Simulation summary

gaseous CrBr4⁻, quartet, anion of: chromium tetrabromide | ωB97X-D3(BJ) | shortest Cr-Br distance (center to ligand) 2.337 Å | longest Cr-Br distance (center to ligand) 2.377 Å | smallest Br-Cr-Br angle 104 degrees | largest Br-Cr-Br angle 133 degrees